Simulation summary

Task: estimate the DD-r2SCAN result for a defect pair of hydrogen at an interstitial site and carbon at an interstitial site in Si (silicon) (μ_tot(q = +1) = 0 μB, μ_tot(q = 0) = 1 μB) (remark: such values missed their lab check).
Answer: emission width at 0 K (hole capture at charge 0) 0.14 eV

Task: estimate the PBEsol ΔSCF on r2SCAN+rVV10 geometries result for an O atom (bonded to C, and to 2 Mo of the surface) of intact adsorbed benzaldehyde on Mo(110), with half a layer of O in threefold hollows (2×1) (coverage 0.89 per nm²) (remark: not checked against measurements).
Answer: core-level O 1s binding-energy shift (relative to O bonded to C in gaseous benzaldehyde, after adding the adsorbate-free surface's work function) -1.23 eV

Task: estimate the rev-vdW-DF2 result for decomposition of adsorbed CH₃CH(C)NC(CH₃)NCH(CH)CH₃ to adsorbed CH₃CH(CH)NC(CH₃)N and adsorbed CH₃CHC on the Co(0001) surface (remark: this method missed its lab check).
Answer: activation barrier from the adsorbed reactant 0.58 eV

Q: What does B2GP-PLYP-D3(BJ)//ωB97X-D3(BJ) give for the gas-phase dissociative electron attachment e⁻ + RuCp(SiH3)(CO) → RuCp(CO) + SiH3⁻ (remark: not checked against measurements)?
A: The thermochemical threshold energy at 0 K is 2.59 eV.

Q: What does ωB97M-V//ωB97X-D3(BJ) give for gaseous Fe(dmbd)(CO)2 (name: dicarbonyl(2,3-dimethylbutadiene)iron)?
A: The Fe 3d share of the extra electron's orbital in the relaxed anion is 47 %, the C 2p share of the extra electron's orbital in the relaxed anion is 33 %, the O 2p share of the extra electron's orbital in the relaxed anion is 16 % and the root-mean-square radius of the extra electron's orbital in the relaxed anion is 1.7 Å.

Q: What does RPBE on r2SCAN geometries give for substitutional zirconium on an ruthenium site in a-Ru₅₀Ta₅₀ (mean value over the sites sampled) (remark: not checked against measurements; a learned potential made the glass; only 2 sites gave a value; sites were chosen for an easy hop of the host's atom)?
A: The barrier to hop into a neighbouring Ru vacancy is 0.12 eV.

Q: What does HSE06 on r2SCAN geometries give for a Zn atom (bonded to 4 O; 2.99 Å from the defect) at interstitial H (charge -1; as H on metal; nearest metals Zn at 1.5 Å, Ga at 2.5 Å, Ga at 2.7 Å, In at 2.9 Å and Ga at 3.0 Å) in amorphous InGaZnO₄ generated with a cooling rate of 3 K/ps (remark: such values missed their lab check; a learned potential made the glass; usually not the lowest form at this charge; includes a lasting rearrangement of the glass)?
A: The quadrupole coupling C_Q of ⁶⁷Zn is 18.8 MHz.

Q: What does ωB97M-V without VV10//ωB97X-D3(BJ) give for gaseous RuBr(CO)3 (name: bromotricarbonylruthenium) (remark: not checked against measurements)?
A: The mean static electronic polarizability is 15.7 Å³.

Task: estimate the LDA on r2SCAN+rVV10 geometries result for a capacitor at V = 0 (film: wurtzite Al₀.₆₇Sc₀.₃₃N (0001), both electrodes: RuAl (001) with Ru termination) (monodomain layer 8 cation planes thick, lower-fraction cation ordered into zigzag chains, abrupt junctions, RuAl (CsCl prototype) strained to be commensurate with the layer) (remark: the same calculation in HSE06 missed its lab check; the electrode is strained by up to 5.5%).
Answer: electron barrier (interface that the polarization points away from) 1.11 eV, electron barrier (interface that the polarization points toward) 0.55 eV, hole barrier (interface that the polarization points away from) 1.50 eV and hole barrier (interface that the polarization points toward) 2.07 eV

Q: What does r2SCAN on PBEsol geometries give for Lu lattice sites left vacant at random in Al₃Lu in Pm3̄m (Lu-site fraction 23%, overall site fraction 5.8/100)?
A: The density of states at the Fermi level is 0.28 states/(eV atom).

Q: What does r2SCAN+rVV10 give for α-PbO2-type TiO2 with 1 In for Ti and 1 P for Ti in 8 formula units (lowest arrangement found, stress-free, space group P1) (remark: not checked against measurements; the α-PbO2-type cell's phonons weren't tested)?
A: The shortest lattice constant is 4.587 Å, the middle lattice constant is 4.818 Å, the longest lattice constant is 5.644 Å, the volume per formula unit is 31.18 Å³ and the largest displacement from an ideal site is 0.58 Å.

Q: What does ωB97M(2) with measured sublimation enthalpies and rev-vdW-DF2's formation energy of the solid give for the reaction 2 RuCl4(g) + 17/3 SiH3N(CH3)2(g) → Ru2Si3(s) + 8/3 SiHCl3(g) + 17/3 CH3NCH2(g) + 10 H2(g) (remark: the same calculation in ωB97M-V missed its lab check)?
A: The reaction enthalpy at 298 K is -7.16 eV.

Task: estimate the LDA result for Al₀.₇₅Sc₀.₂₅N (wurtzite), In content 12.5% of cation sites (σ = 0, single SQS configuration, Al₃₀Sc₁₂In₆N₄₈).
Answer: static permittivity perpendicular to c (at fixed strain) 9.82 and static permittivity along c (at fixed strain) 12.66

Q: What does r2SCAN give for Al₀.₇₅Sc₀.₂₅N (wurtzite), Ga content 50% of cation sites (σ = 0, single SQS configuration, Ga₂₄Sc₁₂Al₁₂N₄₈)?
A: The lattice constant a is 3.254 Å and the lattice constant c is 5.152 Å.

Task: estimate the r2SCAN on r2SCAN+rVV10 geometries result for a C atom (bonded to 2 H and 2 C; level with the adsorbate-free surface's top heavy atom) of intact adsorbed BuSH on a-HfO₂ (6.7 OH/nm²) (areal coverage of 0.84 per square nanometer) (remark: one small patch, and a learned potential made the glass).
Answer: Bader charge of C (ground state) 0.04 e, Bader charge of C (with the core hole, counting its charge) -1.08 e and adsorbate's gain of Bader electrons with the core hole (which overstates the charge transfer) 0.08

Task: estimate the ωB97M-V//ωB97X-D3(BJ) result for the gas-phase ion-pair formation e⁻ + SbHBr2 → SbBr2⁺ + H⁻ + e⁻ (remark: not checked against measurements).
Answer: thermochemical threshold energy at 0 K 9.93 eV